Task: estimate the DFT (r2SCAN) result for ordered Mo₀.₇₅W₀.₂₅N (space group P6̄m2) (uniaxially strained by -0.8% along [112̄0]).
Answer: DOS within ~0.2 eV of E_F 0.498 states/eV per atom, strain energy E_s 1.078 meV atom⁻¹ and uniaxial stress (+ tensile, − compressive) -4.419 GPa

Q: What does DFT (PBEsol) give for alpha-Rh₂As?
A: The DOS within ~0.2 eV of E_F is 0.348 states/eV per atom, the average Fermi velocity is 7.996 10⁵ m/s, the unscreened plasma energy averaged over polarisation directions is 6.254 eV and the orientationally averaged ρλ figure of merit is 10.30 10⁻¹⁶ Ω m².